Computed values

Calculations on the gas-phase dissociative ionization e⁻ + La(SiH3)3 → La(SiH3)2⁺ (rearranged) + SiH3 + 2 e⁻ with CCSD(T)//ωB97X-D3(BJ) (remark: not checked against measurements) yield a reaction threshold energy from thermochemistry at 0 K of 7.56 eV.
With r²SCAN+rVV10, we obtain for the reaction O-Hf(NEt2)3* + H2O → O-Hf(NEt2)2(OH)* + HNEt2 (co-reactant's ligand exchange; following O-H* + Hf(NEt2)4 → O-Hf(NEt2)3* + HNEt2; the grafted Hf is bonded to one O and one OH of the surface) on α-cristobalite SiO2(101) surface with a single-silanol density of 4.9 nm⁻² (1.63 nm² cell) a product-state bond length of the newly formed Hf–O bond of 2.02 angstrom and a product-state bond length of the newly formed H–O bond of 0.98 angstrom.
Calculations on a shorted capacitor of polar (Pca21) Hf0.5Zr0.5O2 (001) between Al(110) electrodes (8 cation planes thick, ordered alloy, fcc Al strained to fit the film, abrupt single-domain model, polarization counted from cubic fluorite) with r²SCAN+rVV10 (remark: not checked against measurements) yield a minor principal strain imposed on the electrode to fit the film (positive in tension) of -6.9 % and an algebraically larger principal strain of the electrode made commensurate with the film (compression negative) of -5.2 %.
With rev-vdW-DF2, we obtain for Ni/Si-terminated NiSi(111) with H in a subsurface interstitial position (axes b < a < c, 1.3 H atoms/nm², most stable site 2.15 to 4.3 Å deep) a signed vertical distance of H above the clean slab's top atoms of -3.74 angstrom, a H–Ni NN distance of 1.65 angstrom, a H–Si NN distance of 1.97 angstrom and a H Bader charge of -0.22 e.
Calculations on the aqueous cleavage of the Si-N bond of Si(NH2)2F-NHSiH3 (a cluster model of silicon nitride) by H2SO4 (3 further explicit waters, etchant at 1 mol/L, its parts already together, associative path) with ωB97M-V/SMD//B3LYP-D4 (remark: this method missed its lab check) yield a ΔG_IM4 relative to the sum of the isolated reactants (adduct, T = 25 °C) of -67.7 kJ mol⁻¹, a ΔG(INT5, adduct) at 25 °C relative to separated reactants of -83.7 kJ mol⁻¹, a Gibbs energy of the sixth transition state relative to the separated reactants (3 H transfers, 25 °C) of -56.3 kJ/mol, a Gibbs free energy change ΔG from the free reactants to the 6th intermediate (adduct) at 25 °C of -119.4 kJ mol⁻¹, a Gibbs energy of the seventh transition state relative to the separated reactants (Si-N breaks, 25 °C) of -82.8 kJ/mol and a relative free energy of the product complex (PC) at 25 °C, with the sum of the isolated reactants set to zero of -102.6 kJ mol⁻¹.
Calculations on an O atom (bonded to 2 Ga and 1 Zn; 3.91 Å from the defect) at interstitial H (charge -1; as H on metal; nearest metals Ga at 1.6 Å, In at 2.6 Å, Zn at 2.7 Å, In at 3.4 Å and Ga at 3.6 Å) in underdense amorphous InGaZnO4 of density 4.75 g/cm³ with r2SCAN (remark: such values missed their lab check; a learned potential made the glass; usually not the lowest form at this charge) yield a NQCC C_Q for ¹⁷O of -4.97 MHz and an EFG asymmetry parameter η of 0.89.
With harmonic transition-state theory on RPBE//rev-vdW-DF2, we obtain for the dissociation of adsorbed CHC(CH)NCH into adsorbed CHCCH and HCN on the Si-terminated CoSi2(111) surface a log10 of the forward rate coefficient in s⁻¹ at 200 °C of 2.3, a log10 of the forward rate coefficient in s⁻¹ at 300 °C of 4.2, a log10 of the forward rate coefficient in s⁻¹ at 400 °C of 5.6 and a log10 of the backward rate constant in site⁻¹ s⁻¹ at 300 °C and unit coverages of 4.6.
Calculations on Br⁻ formation from gaseous CFBrI2 by electron-induced ion-pair dissociation, leaving CFI2⁺ with r²SCAN-D4//ωB97X-D3(BJ) (remark: not checked against measurements) yield a reaction threshold energy from thermochemistry at 0 K of 6.66 eV.